Computed values

Crystal; Case; Method; Cell parameter a [Å]; Geometric thickness (center to center of the outermost atoms) [Å]; Mean distance between the dopant and its 3 nearest neighbours [Å]; Relative change in area per atom [%]
BN; Al substituting for B in a sheet, 1 in 16; GGA-PBE; 2.532; 1.044; 1.736; 1.657